- Ruddlesden-Popper Ba2SnO4, +4.5% uniaxial strain along [100]: rigid-ion Morse (force field) E_strained − E_unstrained 14.26 meV atom⁻¹, uniaxial stress (tension positive) 5.897 GPa
- Be1 Cd2 Te3 [P3m1, No. 156], -2.4% biaxial strain in the (0001) plane: PBEsol+D3(BJ) E_strained − E_unstrained 8.801 meV atom⁻¹, average in-plane normal stress (+ tensile, − compressive) -2.014 GPa
- Al1 Sb1, +1.5% shear strain between [110] and [001]: DFT (LDA) E_strained − E_unstrained 0.763 meV atom⁻¹, τ 0.572 GPa
- Ac1 Cs1 Se2 [P63/mmc, No. 194], +1.6% biaxial strain in the (11-20) plane: TPSS E_strained − E_unstrained 3.241 meV atom⁻¹, average in-plane normal stress (+ tensile, − compressive) 0.841 GPa
- MgB2C2 [Pnnm], +1.8% shear strain between [010] and [001]: CHGNet 0.3.0 (machine-learned potential) E_strained − E_unstrained 0.302 meV atom⁻¹, τ 0.553 GPa
- rutile-type ZrO2 [P42/mnm, No. 136], +1% biaxial strain in the (001) plane: PET-MAD-S 1.6 (machine-learned potential) E_strained − E_unstrained 2.634 meV atom⁻¹, average in-plane normal stress (+ tensile, − compressive) 3.232 GPa
- K2 O8 Pb1 Se2 [R-3m, No. 166], -1.6% biaxial strain in the (11-20) plane: DFT-PBEsol E_strained − E_unstrained 1.850 meV atom⁻¹, average in-plane normal stress (+ tensile, − compressive) -1.252 GPa
- Cu2 Ge1 S2 Se1 [Imm2, No. 44], +1% biaxial strain in the (001) plane, other dimensions held: HISS E_strained − E_unstrained 1.919 meV atom⁻¹, average in-plane normal stress (+ tensile, − compressive) 1.554 GPa
- Sn2Ge2SSe3 [Pm], +3% biaxial strain in the (001) plane: rev-vdW-DF2 E_strained − E_unstrained 10.67 meV atom⁻¹, average in-plane normal stress (+ tensile, − compressive) 2.031 GPa
- La3Ga2 [I4/mmm], +3% biaxial strain in the (001) plane: DFT-r2SCAN (remark: doubtful) E_strained − E_unstrained 7.406 meV atom⁻¹
- Al1 O3 Sc1 [P21/m, No. 11], +3% biaxial strain in the (100) plane, other dimensions held: DFT (LDA) E_strained − E_unstrained 23.33 meV atom⁻¹, average in-plane normal stress (+ tensile, − compressive) 10.26 GPa
- Ca1 In2 O6 Sn1 [R3, No. 146], +0.75% biaxial strain in the (10-10) plane: DFT (LDA) E_strained − E_unstrained 1.003 meV atom⁻¹, average in-plane normal stress (+ tensile, − compressive) 1.657 GPa
- Cu1 Ga2 Li1 Se4 [I-42m, No. 121], +0.5% uniaxial strain along [100]: DFT-PBEsol E_strained − E_unstrained 0.070 meV atom⁻¹, uniaxial stress (tension positive) 0.204 GPa
- ordered AlP0.4As0.6 [I-4m2, No. 119], +2% biaxial strain in the (110) plane: GFN1-xTB (tight binding) E_strained − E_unstrained 4.400 meV atom⁻¹, average in-plane normal stress (+ tensile, − compressive) 1.589 GPa
- 15R-ZnS [R3m], -1.5% uniaxial strain along [1-100]: DFT (LDA) E_strained − E_unstrained 1.270 meV atom⁻¹, uniaxial stress (tension positive) -1.416 GPa
- ordered Si0.5Ge0.25Sn0.25 [Cm, No. 8], -1.5% uniaxial strain along [010], other dimensions held: GFN1-xTB (tight binding) E_strained − E_unstrained 1.497 meV atom⁻¹, uniaxial stress (tension positive) -1.423 GPa
- Bi1 O2 [C2/c, No. 15], +3% uniaxial strain along [001]: r2SCAN+D4 E_strained − E_unstrained 4.070 meV atom⁻¹, uniaxial stress (tension positive) 2.863 GPa
- Mg2SiO4 [P-3m1], +1% biaxial strain in the (0001) plane: DFT-PBEsol E_strained − E_unstrained 1.466 meV atom⁻¹, average in-plane normal stress (+ tensile, − compressive) 2.198 GPa
- Ge [P43212, No. 96], +3% biaxial strain in the (001) plane: DFT (LDA) E_strained − E_unstrained 17.04 meV atom⁻¹, average in-plane normal stress (+ tensile, − compressive) 4.391 GPa
- Mg1 Mo1 N2 [P63/mmc, No. 194], +3% biaxial strain in the (10-10) plane: rev-vdW-DF2 E_strained − E_unstrained 28.61 meV atom⁻¹, average in-plane normal stress (+ tensile, − compressive) 15.09 GPa
- Ca2 F1 N2 [C2/c, No. 15], +2% biaxial strain in the (001) plane: PET-OMat-S (machine-learned potential) E_strained − E_unstrained 4.045 meV atom⁻¹, average in-plane normal stress (+ tensile, − compressive) 2.061 GPa
- Li1 O6 Sc1 Sn2 [R3, No. 146], -2.4% uniaxial strain along [0001]: DFT-r2SCAN E_strained − E_unstrained 4.060 meV atom⁻¹, uniaxial stress (tension positive) -4.677 GPa
- Y2ScInN4 [P4/mmm], -1.5% biaxial strain in the (001) plane: PET-MAD-S 1.6 (machine-learned potential) E_strained − E_unstrained 7.411 meV atom⁻¹, average in-plane normal stress (+ tensile, − compressive) -6.111 GPa
- Pb3 S4 Se2 Sn3 [P3m1, No. 156], +2% uniaxial strain along [0001]: DFT-PBEsol E_strained − E_unstrained 1.622 meV atom⁻¹, uniaxial stress (tension positive) 1.031 GPa